DFT results

crystal, symmetry, functional, remark, result
Ag2GaAl4, R-3m, DFT-r2SCAN, -, dip position in the reflection spectrum 570 nm; dip reflectance 77 %
SiSe (silicon monoselenide), Imma, r²SCAN+rVV10, elastically unstable, elastic constant C11 144 GPa; elastic constant C12 0.2 GPa; elastic constant C13 14.7 GPa; elastic constant C22 95.2 GPa; elastic constant C23 2.2 GPa; elastic constant C33 27.0 GPa
TiZnAl2, P4/mmm, DFT-r2SCAN, -, average imaginary part of the interband relative permittivity (800–2500 nm) 14
Sr3AgAl3Ge2, P-62m, DFT-r2SCAN, -, dip position in the reflection spectrum 410 nm; dip reflectance 52 %
La4Cu3Ge, Pmm2, DFT-r2SCAN, -, occupation n_4s per Ge atom 1.4; occupied Ge 4s band center relative to the Fermi level -8.19 eV; occupation n_4p per Ge atom 3.0; occupied Ge 4p band center relative to the Fermi level -1.92 eV
Ca4MgRu, C2/c, DFT-r2SCAN, -, magnetization M 0.00 Bohr magnetons per atom
Ta3Ru2Pt, Cmmm, DFT-r2SCAN, -, interband contribution to ε2 at 3 eV 22; interband contribution to ε2 at 5 eV 13
Tl2NiMn2O6, R-3, r²SCAN+U+rVV10, -, me* 1.00 m_0
CaGaSn, P6_3/mmc, DFT-r2SCAN, -, average volume per atom 25.6 Å3/atom
Rb2Cu3InF12, C2/m, DFT-r2SCAN, -, occupation n_4p per Rb atom 6.0; occupied Rb 4p band center relative to the Fermi level -9.75 eV; occupation n_3d per Cu atom 8.9; occupied Cu 3d band center relative to the Fermi level -3.30 eV; occupation n_5s per In atom 0.4; occupied In 5s band center relative to the Fermi level -6.81 eV
Rb2K2OCl2, I4/mmm, r²SCAN+rVV10, -, average volume per atom 30.1 Å3/atom
KInH, R-3m, r²SCAN+rVV10, -, interband contribution to ε2 at 0.5 eV 9.2; interband contribution to ε2 at 0.75 eV 6.3; interband contribution to ε2 at 1 eV 5.3; interband contribution to ε2 at 1.25 eV 6.9; interband contribution to ε2 at 1.5 eV 9.2; interband contribution to ε2 at 2 eV 11
Mg4NbRh5, P4/mmm, DFT-r2SCAN, -, interband contribution to ε2 at 3 eV 12; interband contribution to ε2 at 5 eV 8.4
AgTa2S4, P3m1, r²SCAN+rVV10, -, interband contribution to ε2 at 3 eV 9.5; interband contribution to ε2 at 5 eV 6.8
MgCu2Ge, Cmcm, DFT-r2SCAN, -, enthalpy of formation -0.05 eV atom⁻¹
Ba2La2ZnW2O12, R-3, r²SCAN shifted to the HSE06 gap, -, n(0) 2.13; high-frequency dielectric constant 4.54; refractive index n (λ = 589 nm) 2.18; zero-frequency electronic birefringence Δn(0) 0.089; birefringence value (Δn) at λ = 589 nm 0.098; Abbe's number 30